[DFT (PBE)] TiWO5 [Pmn21]: V/N = 13.5 A^3/atom